First-principles data

Q: What does r2SCAN give for CaCo4B4 (P4_2/n, #86)?
A: The enthalpy of formation is -0.3 eV/atom.

Task: estimate the PBEsol+DMFT at 600 K result for BaCr2O4 (P21/m) (double counting: following, kelvin: 600).
Answer: magnetic-ion contribution to the states at the poorer edge of the DMFT gap (0 if there is no gap or a wide band sets it) 80 %